cobalt metal (Fm-3m, cubic), free-standing [110] NW (diameter 0.46 nm), periodic cell of 4 atoms, current parallel to the wire, at 300 K
functional: r²SCAN on rescaled PBEsol geometries
remark: not checked against measurements
conductance in the ballistic limit (Fermi energy shifted by -0.2 eV): 2.85 G₀
conductance in the ballistic limit (Fermi energy shifted by -0.1 eV): 3.28 G₀
conductance in the ballistic limit (Fermi energy shifted by +0.1 eV): 3.97 G₀
conductance in the ballistic limit (Fermi energy shifted by +0.2 eV): 3.66 G₀

metallic silver (Fm-3m, cubic), free-standing [110] NW (diameter 0.78 nm), periodic cell of 8 atoms, current parallel to the wire, at 300 K
functional: PBEsol + non-self-consistent spin-orbit coupling on rescaled r²SCAN geometries
remark: not checked against measurements
G$_{ball}$: 5.98 G₀
area-normalized ballistic conductance: 0.998 ×10¹⁵ S/m²
Sharvin conductance per unit area relative to the bulk value: 1.08
fraction of bulk conductivity at the same constant scattering time: 1.03

Ta (Im-3m), free-standing 0.49 nm diameter [111] nanowire, 3 atoms per repeat, 300 K, current along the wire
functional: RPBE on rescaled r²SCAN geometries
remark: not checked against measurements; functionals differ widely on its moments
G$_{ball}$: 3.47 G₀
area-normalized ballistic conductance: 1.39 ×10¹⁵ S/m²
Sharvin conductance per unit area relative to the bulk value: 0.823
fraction of bulk conductivity at the same constant scattering time: 0.791
percentage of ballistic conductance carried by majority-spin electrons: 56 %

moly disilicide (I4/mmm, tetragonal), free-standing [001] NW (diameter 0.77 nm), 27 atoms/cell, cell formula Mo$_{9}$Si$_{18}$, 300 K, I ∥ wire axis
functional: PBEsol on rescaled r²SCAN geometries
remark: not checked against measurements
G$_{ball}$: 6.06 G₀
area-normalized ballistic conductance: 1.02 ×10¹⁵ S/m²
Sharvin conductance per unit area relative to the bulk value: 7.27
fraction of bulk conductivity at the same constant scattering time: 5.38